{"compound": "orthorhombic ordered Mg₀.₂Cd₀.₈S₀.₄Se₀.₆", "space_group": "Imm2", "system": "ε_biax = -3% in the (001) plane", "method": "DFT-PBEsol", "V/N [Å³/atom]": 25.8}
{"compound": "triclinic GaPS₂TeSe", "space_group": "P1", "system": "in the unit cell of AlPS₂TeSe", "method": "DFT (r2SCAN)", "ε_s": 9.1}
{"compound": "tetragonal FeRhNi", "space_group": "I4mm", "method": "DFT (LDA)", "DOS near E_F (about ±0.2 eV) [states/eV per atom]": 1.400, "Fermi velocity averaged over the Fermi surface [10⁵ m/s]": 2.886, "degree of spin polarisation around E_F [%]": 12.16, "maximum local spin moment [μB]": 2.431}
{"compound": "orthorhombic TiIr", "space_group": "Pnma", "method": "DFT (r2SCAN)", "ΔE_f [eV per atom]": -0.87}